First-principles data

Q: What does MACE-MPA-0 (machine-learned potential) give for SrIr2O6 (P-31m)?
A: The E_form is -1.45 eV atom⁻¹.